| Compound | Space group | Method | Result |
|---|---|---|---|
| TiP2O7 | P21 | DFT-r2SCAN | zz component of the Ti electric-field-gradient tensor in its principal axis system -0.79 ×10²¹ V/m²; asymmetry parameter of the electric field gradient at Ti 0.30; Ti quadrupolar coupling magnitude 4.73 MHz; maximum titanium nuclear quadrupole resonance (NQR) frequency 1.00 MHz |
| Ca2AsPO7 | Cm | DFT-r2SCAN | stiffness coefficient c44 57.8 GPa; stiffness coefficient c55 55.6 GPa; stiffness coefficient c66 35.3 GPa; stiffness coefficient c15 -7.1 GPa; stiffness coefficient c25 29.0 GPa; stiffness coefficient c35 11.1 GPa |
| Ba5Sc6O14 | Cmc21 | DFT-r2SCAN | conduction-band effective mass along b 0.49 m_e; c-axis electron effective mass 0.56 m_e; electron effective mass along the a axis 0.57 m_e |
| BeAu3Sr | No. 129 | DFT-r2SCAN | interband imaginary permittivity ε″ at 3 eV 7.8; interband imaginary permittivity ε″ at 5 eV 3.9 |
| CuIr3Ti4 | No. 69 | DFT-r2SCAN | bare plasma frequency ωpl 3.91 eV; r.m.s. Fermi speed 3.54 ×10⁵ m/s; product of resistivity and mean free path 12.2 ×10⁻¹⁶ Ω m²; smallest principal plasma frequency 3.15 eV; plasma frequency along the direction where it is highest 4.68 eV; ρ0λ along the best axis 8.69 ×10⁻¹⁶ Ω m² |
| PuSbOS2 | No. 11 | r2SCAN+rVV10 | formation enthalpy -1.76 eV/atom |
| Al2BeS4 | No. 121 | DFT-r2SCAN | CBM effective mass 0.41 m_e |
| CoTa2Ti2 | No. 139 | DFT-r2SCAN | real part of the relative permittivity at 633 nm -4.2; imaginary part of the relative permittivity at 633 nm 23 |